Formula & Symmetry & Functional & Result & experimental value \\
\hline
CsZnFeTe3 & Pmm2, orthorhombic & r2SCAN+rVV10 & density 5.37 g/cm³; energy above competing phases 101 meV/atom; cohesive energy 3.01 eV/atom; states at Fermi level 0.28 per eV per atom & - \\
CsAuO & Cmcm, orthorhombic & DFT (r2SCAN) & density 6.23 g/cm³; cohesive energy 3.23 eV/atom & CsAuO (tetragonal, KAgO type, I-4): density = 7.26 g/cm³ (directly measured density) \\
LaGdAu & I4mm, tetragonal & DFT (r2SCAN) & density 9.48 g/cm³; energy above competing phases 40 meV/atom; cohesive energy 4.37 eV/atom; states at Fermi level 0.75 per eV per atom & - \\
DyMg3 & Fm-3m, cubic & DFT-PBE & density 3.99 g/cm³; energy above competing phases -15 meV/atom; states at Fermi level 0.52 per eV per atom & - \\
TiSiP & P4/nmm, tetragonal & DFT (r2SCAN) & density 4.02 g/cm³; cohesive energy 4.95 eV/atom; states at Fermi level 0.33 per eV per atom & - \\
RbLi3TiO4 & I4/m, tetragonal & DFT (r2SCAN) & density 3.27 g/cm³; energy above competing phases 15 meV/atom; cohesive energy 4.89 eV/atom & - \\
Ba3Nb5O10 & I4mm, tetragonal & DFT (r2SCAN) & density 6.66 g/cm³; energy above competing phases 36 meV/atom; cohesive energy 6.52 eV/atom; states at Fermi level 0.14 per eV per atom & - \\
CrOsO4 & P-421m, tetragonal & r2SCAN+U & density 8.15 g/cm³; states at Fermi level 0.052 per eV per atom & - \\
Ba3Ho4O9 & R3, rhombohedral & DFT (r2SCAN) & density 7.52 g/cm³; energy above competing phases 4 meV/atom & - \\
Cr8As3P & P4mm, tetragonal & DFT (r2SCAN) & density 6.16 g/cm³; energy above competing phases 76 meV/atom; cohesive energy 3.55 eV/atom; states at Fermi level 0.53 per eV per atom & - \\
NiI & F-43m & r2SCAN+rVV10 & density 6.36 g/cm³; energy above competing phases 393 meV/atom; cohesive energy 3.04 eV/atom; states at Fermi level 1.05 per eV per atom & - \\
K2AlIO6 & Fm-3m, cubic & DFT-PBE & density 4.63 g/cm³; energy above competing phases 195 meV/atom; cohesive energy 3.81 eV/atom; states at Fermi level 0.08 per eV per atom & - \\